Computed values

crystal  system  method  remark  result
gallium zinc oxide (amorphous, 2 Ga per 1 Zn)  hydroxyl's H at interstitial H (charge -1; with two electrons trapped on metals)  r2SCAN  such values missed their lab check, which had only other elements; a learned potential made the glass; some sites may ionize in a larger cell; some sites aren't minima in HSE06; most sites include a lasting rearrangement of the glass  site-averaged ²H NMR quadrupolar coupling magnitude C_Q (34 sites) 0.246 MHz; smallest absolute ²H quadrupole coupling constant C_Q among 34 sites 0.168 MHz; largest ²H NMR quadrupolar coupling magnitude C_Q in a set of 34 sites 0.313 MHz; spread (1 s.d.) in the absolute value of the nuclear quadrupole coupling constant C_Q of ²H among 34 sites 0.045 MHz; average of abs(C_Q) for hydrogen-2 over the 9 sites where the O it is bound to is bonded to 2 Ga 0.259 MHz; site-averaged ²H NMR quadrupolar coupling magnitude C_Q (7 sites whose oxygen is bonded to 1 gallium and 1 zinc neighbours) 0.277 MHz
amorphous In-Ga oxide (In:Ga = 3:1)  hydroxyl's H at interstitial H (charge +1)  LAK on r2SCAN geometries  such values missed their lab check, which had only other elements; a learned potential made the glass; some sites aren't minima in HSE06; some sites include a lasting rearrangement of the glass  site-averaged ²H NMR quadrupolar coupling magnitude C_Q (3 sites whose oxygen is bonded to 1 indium and 1 gallium neighbours) 0.258 MHz
amorphous In-Ga-Zn oxide (In:Ga:Zn = 4:1:1)  hydroxyl's H at interstitial H (charge -1; with two electrons trapped on metals)  HSE06 on r2SCAN geometries  such values missed their lab check, which had only other elements; a learned potential made the glass; some sites may ionize in a larger cell; some sites aren't minima in HSE06; most sites include a lasting rearrangement of the glass; most sites are probably less stable than at charge +1  site-averaged ²H NMR quadrupolar coupling magnitude C_Q (30 sites) 0.244 MHz; smallest absolute ²H quadrupole coupling constant C_Q among 30 sites 0.139 MHz; largest ²H NMR quadrupolar coupling magnitude C_Q in a set of 30 sites 0.300 MHz; spread (1 s.d.) in the absolute value of the nuclear quadrupole coupling constant C_Q of ²H among 30 sites 0.048 MHz; average of abs(C_Q) for hydrogen-2 over the 7 sites where the O it is bound to is bonded to 2 In 0.224 MHz; site-averaged ²H NMR quadrupolar coupling magnitude C_Q (7 sites whose oxygen is bonded to 2 indium and 1 zinc neighbours) 0.244 MHz
low-density a-InGaZnO₄ (ρ = 5.24 g/cm³)  hydroxyl's H at interstitial H (charge +1)  HSE06 on r2SCAN geometries  such values missed their lab check, which had only other elements; a learned potential made the glass; some sites aren't minima in HSE06; some sites include a lasting rearrangement of the glass  site-averaged ²H NMR quadrupolar coupling magnitude C_Q (5 sites whose oxygen is bonded to 1 indium and 1 gallium neighbours) 0.276 MHz; average of abs(C_Q) for hydrogen-2 over the 3 sites where the O it is bound to is bonded to 3 Zn 0.271 MHz
amorphous Ga₂O₃  H on metal at an O vacancy holding two H (charge 0)  HSE06 on r2SCAN geometries  such values missed their lab check, which had only other elements; a learned potential made the glass  site-averaged ²H NMR quadrupolar coupling magnitude C_Q (16 sites) 0.080 MHz; smallest absolute ²H quadrupole coupling constant C_Q among 16 sites 0.052 MHz; largest ²H NMR quadrupolar coupling magnitude C_Q in a set of 16 sites 0.108 MHz; spread (1 s.d.) in the absolute value of the nuclear quadrupole coupling constant C_Q of ²H among 16 sites 0.015 MHz; mean absolute value of C_Q(H-2) over the 5 sites bonded to 1 Ga 0.079 MHz; mean absolute value of C_Q(H-2) over the 10 sites bonded to 2 Ga 0.082 MHz
amorphous In-Ga-Zn-O (In:Ga:Zn = 1:4:1)  hydroxyl's H at interstitial H (charge +1)  r2SCAN  such values missed their lab check, which had only other elements; a learned potential made the glass; some sites include a lasting rearrangement of the glass  site-averaged ²H NMR quadrupolar coupling magnitude C_Q (6 sites whose oxygen is bonded to 1 indium and 1 gallium neighbours) 0.251 MHz; site-averaged ²H NMR quadrupolar coupling magnitude C_Q (3 sites whose oxygen is bonded to 1 indium and 2 gallium neighbours) 0.189 MHz; size of the quadrupole coupling C_Q of ²H (mean over the 4 sites where its O is bonded to 1 In, 1 Ga and 1 Zn) 0.244 MHz
amorphous In-Ga-Zn oxide (In:Ga:Zn = 5:1:6)  hydroxyl's H at interstitial H (charge +1)  HSE06 on r2SCAN geometries  such values missed their lab check, which had only other elements; a learned potential made the glass; some sites aren't minima in HSE06; some sites include a lasting rearrangement of the glass  site-averaged ²H NMR quadrupolar coupling magnitude C_Q (30 sites) 0.241 MHz; smallest absolute ²H quadrupole coupling constant C_Q among 30 sites 0.128 MHz; largest ²H NMR quadrupolar coupling magnitude C_Q in a set of 30 sites 0.306 MHz; spread (1 s.d.) in the absolute value of the nuclear quadrupole coupling constant C_Q of ²H among 30 sites 0.052 MHz; site-averaged ²H NMR quadrupolar coupling magnitude C_Q (11 sites whose oxygen is bonded to 2 indium and 1 zinc neighbours) 0.243 MHz; average of abs(C_Q) for hydrogen-2 over the 7 sites where the O it is bound to is bonded to 3 In 0.242 MHz
amorphous In-Ga-Zn-O (In:Ga:Zn = 2:3:1)  H on metal at interstitial H (charge -1)  r2SCAN  such values missed their lab check, which had only other elements; a learned potential made the glass; some sites aren't minima in HSE06; some sites include a lasting rearrangement of the glass; most sites probably have a lower form  site-averaged ²H NMR quadrupolar coupling magnitude C_Q (32 sites) 0.062 MHz; smallest absolute ²H quadrupole coupling constant C_Q among 32 sites 0.028 MHz; largest ²H NMR quadrupolar coupling magnitude C_Q in a set of 32 sites 0.096 MHz; spread (1 s.d.) in the absolute value of the nuclear quadrupole coupling constant C_Q of ²H among 32 sites 0.018 MHz; mean absolute value of C_Q(H-2) over the 3 sites bonded to 1 Ga 0.079 MHz; magnitude of the ²H quadrupole coupling constant C_Q (e²qQ/h), mean of 5 sites bonded to 1 Ga and 1 Zn 0.074 MHz
amorphous In-Zn oxide (In:Zn = 1:2)  H on metal at an O vacancy holding one H (charge -1; with two electrons trapped on metals)  HSE06 on r2SCAN geometries  such values missed their lab check, which had only other elements; a learned potential made the glass; most sites may ionize in a larger cell; some sites include a lasting rearrangement of the glass; most sites are probably less stable than at charge +1  site-averaged ²H NMR quadrupolar coupling magnitude C_Q (24 sites) 0.054 MHz; smallest absolute ²H quadrupole coupling constant C_Q among 24 sites 0.031 MHz; largest ²H NMR quadrupolar coupling magnitude C_Q in a set of 24 sites 0.087 MHz; spread (1 s.d.) in the absolute value of the nuclear quadrupole coupling constant C_Q of ²H among 24 sites 0.013 MHz; magnitude of the ²H quadrupole coupling constant C_Q (e²qQ/h), mean of 3 sites bonded to 2 In and 1 Zn 0.042 MHz; magnitude of the ²H quadrupole coupling constant C_Q (e²qQ/h), mean of 7 sites bonded to 1 In and 1 Zn 0.051 MHz